crystal, space group, case, functional, remark, result, measured
Pt2Ni3Ge2Si3, P3m1, -, PET-OMat-S (machine-learned potential), -, atomic volume 16 Å³/atom, -
SiGe2P4, P2_1/m, -, PET-OMAD-S (machine-learned potential), -, atomic volume 22 Å³/atom, -
Na4SSe, P4/mmm, +2% biaxial strain in the (001) plane, r²SCAN+D3(BJ), -, average electron effective mass 0.29 m0, -
inverse Heusler Fe2NiSi, -, -, revTPSS, -, density of states within about 0.2 eV of the Fermi energy 0.771 states/eV per atom; average band velocity magnitude at EF 3.263 10⁵ m/s; spin polarization ratio near the Fermi energy -44.24 %; max. atomic spin moment ms 2.600 μ_B, -
SnPbBr4, P2/m, -, rev-vdW-DF2, -, shortest Pb–neighbor distance in the first coordination shell 3.054 Å; maximum distance from Pb to its first-shell neighbors 3.055 Å, -
Sr3CaFe4O8, Pmmm, -, PBE+U, -, formation enthalpy -2.3 eV/atom, -
BC2P, P222_1, -, MACE-MPA-0 (machine-learned potential), without LO-TO splitting, top zone-centre optical mode 647 cm⁻¹, -
MoSSe, -, "sheet, +3% biaxial strain in its plane", GFN1-xTB (tight binding), without LO-TO splitting, top zone-centre optical mode 362 cm⁻¹, -
LiBaP, P-62m, +0.8% (0001) biaxial strain, HSE, -, theoretical band-gap energy 1.4 eV, -
ordered NbAs0.5P0.5, Imm2, uniaxial strain ∥ [001]: +0.75%, GGA-PBE, -, theoretical band-gap energy 0.0 eV, -
HfSn2SiO8, Cmmm, -1.5% biaxial strain in the (001) plane, GGA-PBEsol, -, maximum distance from Sn to its first-shell neighbors 2.061 Å; strain perpendicular to the (001) plane 0.997 %, -
L10 NiFe, -, shear strain of +3.6% between the [110] and [001] directions, GGA-PBEsol, -, density of states within about 0.2 eV of the Fermi energy 0.641 states/eV per atom; average band velocity magnitude at EF 4.518 10⁵ m/s; spin polarization ratio near the Fermi energy -31.72 %; max. atomic spin moment ms 2.531 μ_B; strain energy per atom 6.440 meV atom⁻¹; shear stress τ 5.266 GPa, "unstrained Fe0.5Ni0.5 (alloy, Fm-3m): ordered moment 2.54 μB (single crystal, for Fe, 300 K, disordered, neutron scattering)"